Computed values

When ZrTa3C3Si (R3m) is calculated with LDA, the density of states within about 0.2 eV of the Fermi energy is 0.482 states/eV per atom.

When PbGe3 (R3m) (on the lattice of SnGe3) is calculated with r2SCAN, the density of states within about 0.2 eV of the Fermi energy is 0.093 states/eV per atom.

When the U-Co-Sn compound UCo4Sn (F-43m) (+1% axial strain in the [111] direction) is calculated with HISS, the density of states within about 0.2 eV of the Fermi energy is 0.472 states/eV per atom, the ΔE vs. the undeformed cell is 0.978 meV atom⁻¹ and the σ_uniaxial (tensile > 0) is 2.349 GPa.

We ran rSCAN on the titanium aluminum carbide Ti3AlC (Pm-3m) and found that its density of states within about 0.2 eV of the Fermi energy is 0.571 states/eV per atom.

We ran PBEsol on the Nb-V-Ni compound Nb2VNi (Ama2) and found that its density of states within about 0.2 eV of the Fermi energy is 1.345 states/eV per atom.

When the Ti-Mo compound Ti4Mo3 (Cm) (15 GPa) is calculated with r²SCAN+D3(BJ), the density of states within about 0.2 eV of the Fermi energy is 1.033 states/eV per atom.

We ran r2SCAN on the hafnium bismuth arsenide Hf6Bi2As (P-62m) and found that its density of states within about 0.2 eV of the Fermi energy is 0.636 states/eV per atom, its Hill shear modulus is 46.22 GPa, its Young's modulus (Voigt–Reuss–Hill average) is 122.5 GPa, its elastic constant C11 is 171.3 GPa, its elastic constant C12 is 100.2 GPa and its elastic constant C13 is 85.85 GPa.

We ran PBEsol on the Ir-Co-Ag compound IrCo4Ag (P3m1) and found that its density of states within about 0.2 eV of the Fermi energy is 0.801 states/eV per atom, its spin polarization around the Fermi energy is -28.26 %, its Hill shear modulus is 91.69 GPa, its Young's modulus (Voigt–Reuss–Hill average) is 242.2 GPa, its elastic constant C11 is 417.9 GPa and its elastic constant C12 is 177.9 GPa.

When the Co-Cu-Sn compound CoCuSn3 (P63mc) is calculated with LAK, the density of states within about 0.2 eV of the Fermi energy is 0.347 states/eV per atom.

When the uranium nickel silicide UNi5Si3 (P4/mmm) is calculated with rev-vdW-DF2, the density of states within about 0.2 eV of the Fermi energy is 1.776 states/eV per atom and the max. atomic spin moment m_s is 0.000 μB.

We ran OFR2 on the Ti-V-Ir compound TiVIr6 (P-6m2) and found that its density of states within about 0.2 eV of the Fermi energy is 0.589 states/eV per atom.

When the Ag-Cu compound Ag9Cu (C2/m) (4 GPa) is calculated with optPBE-vdW, the density of states within about 0.2 eV of the Fermi energy is 0.246 states/eV per atom.

We ran PBEsol on NpCuPO (P4/nmm) and found that its density of states within about 0.2 eV of the Fermi energy is 1.355 states/eV per atom, its spin polarization around the Fermi energy is 95.57 % and its max. atomic spin moment m_s is 3.191 μB.

When the Ir-Ni-Ga compound Ir3NiGa2 (P-3m1) is calculated with r2SCAN, the density of states within about 0.2 eV of the Fermi energy is 0.774 states/eV per atom.

We ran r2SCAN on UAsTe (P4/nmm) (+4.5% biaxial strain in the (001) plane, other dimensions held) and found that its density of states within about 0.2 eV of the Fermi energy is 1.152 states/eV per atom, its spin polarization around the Fermi energy is 83.09 %, its max. atomic spin moment m_s is 2.496 μB, its ΔE vs. the undeformed cell is 51.10 meV atom⁻¹ and its mean in-plane normal stress in the tension-positive convention is 6.255 GPa. In the lab, unstrained UAsTe (I4/mmm) shows an ordered moment of 1.29 μB (for U, neutron diffraction).

We ran LAK on ZnAl2GeO6 (P4/mmm) and found that its density of states within about 0.2 eV of the Fermi energy is 0.161 states/eV per atom.